Al4(P2S6)3 (space group C2) / r²SCAN+rVV10 / lattice contribution to the thermal conductivity at 300 K, maximized over direction (Boltzmann equation, r2SCAN functional) 7.92 W/(m·K)
Ca2Se7O16 (space group P1, no. 1), temperature: 300 / r2SCAN / lattice contribution to the thermal conductivity at 300 K, maximized over direction (Boltzmann equation, r2SCAN functional) 0.79 W/(m·K) / isotropic average of the lattice thermal conductivity tensor at 300 K without isotopic disorder (phonon Boltzmann equation, r2SCAN meta-GGA) 0.69 W/(m·K) / proportion of heat-carrying phonon scattering due to four-phonon interactions in an r2SCAN BTE calculation at 300 K 24.4 % / Λ50 at 300 K (phonon BTE, r2SCAN) 7.2 nm / BTE-calculated LTC along the a axis at 300 K using r2SCAN 0.69 W/(m·K) / lattice contribution to the thermal conductivity along b at 300 K (Boltzmann transport, r2SCAN meta-GGA) 0.77 W/(m·K)
ZrAuTl (space group F-43m), temperature: 300 / r2SCAN / lattice contribution to the thermal conductivity at 300 K, maximized over direction (Boltzmann equation, r2SCAN functional) 8.94 W/(m·K) / isotropic average of the lattice thermal conductivity tensor at 300 K without isotopic disorder (phonon Boltzmann equation, r2SCAN meta-GGA) 8.97 W/(m·K) / proportion of heat-carrying phonon scattering due to four-phonon interactions in an r2SCAN BTE calculation at 300 K 7.0 % / Λ50 at 300 K (phonon BTE, r2SCAN) 161.6 nm / BTE-calculated LTC along the a axis at 300 K using r2SCAN 8.94 W/(m·K) / lattice contribution to the thermal conductivity along b at 300 K (Boltzmann transport, r2SCAN meta-GGA) 8.94 W/(m·K)
GeSiO4 (space group I-4, no. 82), temperature: 300 / r2SCAN / lattice contribution to the thermal conductivity at 300 K, maximized over direction (Boltzmann equation, r2SCAN functional) 13.38 W/(m·K) / isotropic average of the lattice thermal conductivity tensor at 300 K without isotopic disorder (phonon Boltzmann equation, r2SCAN meta-GGA) 12.01 W/(m·K) / proportion of heat-carrying phonon scattering due to four-phonon interactions in an r2SCAN BTE calculation at 300 K 39.7 % / Λ50 at 300 K (phonon BTE, r2SCAN) 20.5 nm / BTE-calculated LTC along the a axis at 300 K using r2SCAN 13.38 W/(m·K) / lattice contribution to the thermal conductivity along b at 300 K (Boltzmann transport, r2SCAN meta-GGA) 13.38 W/(m·K)